Computed values

* YAl$_{5}$N$_{6}$ (space group P3m1, trigonal), ε$_{biax}$ = +1.5% in the (11$\bar{2}$0) plane: LDA effective mass of electrons 1.07 m_e
* InGa3O6 (space group Cm), -3% uniaxial strain along [100], other dimensions held: vdW-DF2 effective mass of electrons 0.17 m_e
* Ge$_{3}$Si$_{3}$N$_{8}$ (space group Cc, monoclinic): r²SCAN+D3(BJ) effective mass of electrons 0.39 m_e
* ScInN2 (space group C2/m): PBEsol (remark: doubtful) effective mass of electrons 0.41 m_e
* NaAgH$_{2}$O$_{2}$ (space group P2$_{1}$2$_{1}$2, orthorhombic), +3% [100] uniaxial strain, lateral dimensions fixed: PBE effective mass of electrons 1.46 m_e
* YSc2In3N6 (space group C2/m), +0.5% biaxial strain in the (010) plane: PBE (remark: doubtful) effective mass of electrons 0.21 m_e
* Cs$_{2}$BiSbO$_{4}$ (space group P1, triclinic): PBE+D3 effective mass of electrons 1.04 m_e
* Ge$_{4}$SSe$_{2}$Te (space group Pm, monoclinic), under uniaxial strain of +3% in the [001] direction: rev-vdW-DF2 effective mass of electrons 0.26 m_e
* Sr2MgWO6 (space group I4/m), -2% biaxial strain in the (001) plane: PBE (remark: doubtful) effective mass of electrons 1.28 m_e
* m-zirconium dioxide, ε$_{biax}$ = -3% in the (001) plane: PBE effective mass of electrons 2.12 m_e
* Sn3PtSe8 (space group C2/m), +1% biaxial strain in the (001) plane: r2SCAN effective mass of electrons 0.40 m_e
* w-aluminum nitride: AM05 effective mass of electrons 0.30 m_e
* Li$_{2}$HfWO$_{6}$ (space group C2, monoclinic): PBE (remark: doubtful) effective mass of electrons 3.04 m_e
* Sr$_{2}$HfZrO$_{6}$ (space group Fm$\bar{3}$m, cubic): r2SCAN effective mass of electrons 0.51 m_e
* SnSi$_{4}$C$_{5}$ (space group I$\bar{4}$m2, tetragonal): LDA effective mass of electrons 0.30 m_e
* Zn$_{3}$Ga$_{2}$O$_{6}$ (space group R3m, rhombohedral): TPSS effective mass of electrons 0.17 m_e